Crystal & Method & Distance to the nearest S atom (at its lowest site) [Å] & Height above the clean surface's outermost atom (at its lowest site) [Å] & Bader charge (at its lowest site) [e] & Magnitude of its Hirshfeld spin moment (at its lowest site) [μB] \\
\hline
single Pt atom adsorbed on monolayer 1T-SnS2 & r²SCAN+rVV10 & 2.30 & 0.09 & -0.08 & 0.00 \\
single Si atom adsorbed on monolayer 1T-PtS2 & r²SCAN+rVV10 & 2.24 & 1.47 & 1.06 & 0.00 \\